First-principles data

## Pd4TiHfO12 (#12)
HSE results
ΔH_mix relative to TiPd2O6 (P-31m) and HfPd2O6 (P-31m): 9.321 meV atom⁻¹